Computed values

LaThB2N2 [C2/m] | r²SCAN | density ρ: 8.44 g/cm^3 | energy above the lowest-energy combination of other phases: 24 meV/atom | cohesive energy of the solid: 6.61 eV per atom | Fermi-level density of states: 0.19 per eV per atom
YCoO3 [Pnma] | r²SCAN+U | density ρ: 6.35 g/cm^3
ZrSiTe [P4/nmm] | PBE | density ρ: 5.86 g/cm^3 | energy above the lowest-energy combination of other phases: -37 meV/atom | cohesive energy of the solid: 5.21 eV per atom | Fermi-level density of states: 0.25 per eV per atom [observed: density = 6.309 g/cm³ (tetragonal, X-ray density from lattice parameters)]
Mg3CaSi4P8 [P-4] | r²SCAN | density ρ: 2.29 g/cm^3 | energy above the lowest-energy combination of other phases: 55 meV/atom | cohesive energy of the solid: 3.86 eV per atom
SnKCl3 [R3c] | r²SCAN | density ρ: 2.62 g/cm^3 | cohesive energy of the solid: 3.20 eV per atom
K2TiO3 [Cmcm] | r²SCAN | density ρ: 3.04 g/cm^3 | energy above the lowest-energy combination of other phases: -49 meV/atom | cohesive energy of the solid: 5.14 eV per atom [observed: density = 3.1 g/cm³ (orthorhombic, 298 K)]
AgYS2 [P3_121], non-spin-polarized | r²SCAN | density ρ: 4.89 g/cm^3
Hg5H2ClF2 [C2/m] | r²SCAN+rVV10 | density ρ: 7.91 g/cm^3 | cohesive energy of the solid: 1.86 eV per atom | Fermi-level density of states: 0.11 per eV per atom
BiNaRb2F6 [P2_1/c] | r²SCAN | density ρ: 4.75 g/cm^3 | energy above the lowest-energy combination of other phases: 11 meV/atom | cohesive energy of the solid: 3.85 eV per atom
Cs2KSbBr6 [Fm-3m] | r²SCAN+rVV10 | density ρ: 3.80 g/cm^3 | energy above the lowest-energy combination of other phases: 44 meV/atom | cohesive energy of the solid: 2.92 eV per atom
scheelite ThGeO4 | r²SCAN | density ρ: 7.99 g/cm^3 | energy above the lowest-energy combination of other phases: -8 meV/atom | cohesive energy of the solid: 6.55 eV per atom [observed: density = 7.98 g/cm³ (scheelite (α), directly measured density)]
MoBa2Li2O6 [R-3m] | r²SCAN | density ρ: 5.45 g/cm^3 | cohesive energy of the solid: 5.29 eV per atom